Computed values

## clean m-HfO$_{2}$(001), C atom (bonded to H and 2 O, and to O of the surface) of intact adsorbed HCOOH, coverage 0.95 per nm²
PBEsol ΔSCF on r²SCAN+rVV10 geometries results
remark: not checked against measurements; the surface is metastable, as it has a lower form; at best metastable, as a reacted form is lower; a bond of the surface opens
C 1s BE relative to that of C coordinated to H and 2 O in HCOOH vapor: -0.52 eV

## (101) surface of α-cristobalite SiO$_{2}$ with a single-silanol density of 4.9 nm⁻², C atom (in C8H12Ir; bonded to H, 2 C and Ir; one of 4 alike) of the adsorbed product of the step O-H* + Ir(EtCp)(cod) → O-Ir(cod)* + EtCpH (cod = 1,5-cyclooctadiene), coverage 0.61 per nm²
HSE06 ΔSCF on r²SCAN+rVV10 geometries results
remark: not checked against measurements; the product may have lower forms
core-level C 1s binding-energy shift (relative to C bonded to H, 2 C and Ir in gaseous Ir(EtCp)(cod), C-C 1.42 to 1.44 Å, C-Ir 2.28 Å): -0.02 eV